Formula	Symmetry	Functional	Result
Mo3V4W4	I4/mmm	r2SCAN	vanadium 3d density of states at the Fermi energy per eV per vanadium atom 0.64; tungsten 5d density of states at the Fermi energy per eV per tungsten atom 0.34; molybdenum 4d density of states at the Fermi energy per eV per molybdenum atom 0.28
Hf3CoGe3	C2/m	r2SCAN	hafnium 5d density of states at the Fermi energy per eV per hafnium atom 0.51; cobalt 3d density of states at the Fermi energy per eV per cobalt atom 0.75; germanium 4s density of states at the Fermi energy per eV per germanium atom 0.009; germanium 4p density of states at the Fermi energy per eV per germanium atom 0.11
Mn3Pd5	P4/mmm	r2SCAN	manganese 3d density of states at the Fermi energy per eV per manganese atom 0.12; palladium 4d density of states at the Fermi energy per eV per palladium atom 0.15
CuNi3Sr3	Cmcm	r2SCAN	strontium 4d density of states at the Fermi energy per eV per strontium atom 0.40; nickel 3d density of states at the Fermi energy per eV per nickel atom 0.73; copper 3d density of states at the Fermi energy per eV per copper atom 0.13
InLa8Mg2	C2/m	r2SCAN	lanthanum 5d density of states at the Fermi energy per eV per lanthanum atom 1.03; lanthanum 4f density of states at the Fermi energy per eV per lanthanum atom 0.11; indium 5s density of states at the Fermi energy per eV per indium atom 0.042; indium 5p density of states at the Fermi energy per eV per indium atom 0.50
Fe4SnTi	F-43m	r2SCAN	titanium 3d density of states at the Fermi energy per eV per titanium atom 0.32; iron 3d density of states at the Fermi energy per eV per iron atom 0.32; tin 5s density of states at the Fermi energy per eV per tin atom 0.011; tin 5p density of states at the Fermi energy per eV per tin atom 0.29
Cu2Mg6Pd	Immm	r2SCAN	palladium 4d density of states at the Fermi energy per eV per palladium atom 0.15; copper 3d density of states at the Fermi energy per eV per copper atom 0.060
In3MgPd3	R-3m	r2SCAN	palladium 4d density of states at the Fermi energy per eV per palladium atom 0.23; indium 5s density of states at the Fermi energy per eV per indium atom 0.090; indium 5p density of states at the Fermi energy per eV per indium atom 0.46
GaSc	Cmmm	r2SCAN	scandium 3d density of states at the Fermi energy per eV per scandium atom 0.62; gallium 4s density of states at the Fermi energy per eV per gallium atom 0.029; gallium 4p density of states at the Fermi energy per eV per gallium atom 0.18
Ni3Zn5	I4/mmm	r2SCAN	nickel 3d density of states at the Fermi energy per eV per nickel atom 0.50; zinc 3d density of states at the Fermi energy per eV per zinc atom 0.008
GeNiZn	I4/mmm	r2SCAN	nickel 3d density of states at the Fermi energy per eV per nickel atom 0.45; zinc 3d density of states at the Fermi energy per eV per zinc atom 0.011; germanium 4s density of states at the Fermi energy per eV per germanium atom 0.10; germanium 4p density of states at the Fermi energy per eV per germanium atom 0.33
Co3GeMn2	Cmmm	r2SCAN	manganese 3d density of states at the Fermi energy per eV per manganese atom 0.48; cobalt 3d density of states at the Fermi energy per eV per cobalt atom 0.53; germanium 4s density of states at the Fermi energy per eV per germanium atom 0.029; germanium 4p density of states at the Fermi energy per eV per germanium atom 0.13